Within LAK on r2SCAN geometries, an In atom (bonded to 6 O; 3.32 Å from the defect) at interstitial H (charge -1; as H on metal; nearest metals In at 1.9 Å, Zn at 1.9 Å, In at 2.3 Å, Ga at 3.1 Å and In at 3.3 Å) in InGaZnO$_4$ (amorphous, low density, 4.75 g/cm³) (remark: such values missed their lab check, which had only other elements; a learned potential made the glass; usually not the lowest form at this charge; includes a lasting rearrangement of the glass) is found to have a QCC C_Q for In-115 of -134 MHz.